r²SCAN+D3(BJ) predicts that K5NaS3 (P-62m) has a theoretical smallest direct gap of 1.888 eV.